low-density amorphous InGaZnO4 (4.75 g/cm³), O atom (bonded to 1 In, 1 Ga and 1 Zn at 1.82 to 2.20 Å), quenched, defect-free, sample ID 6
functional: r2SCAN with semicore states
remark: such values missed their lab check; a learned potential made the glass
¹⁷O quadrupolar coupling constant C_Q: 5.74 MHz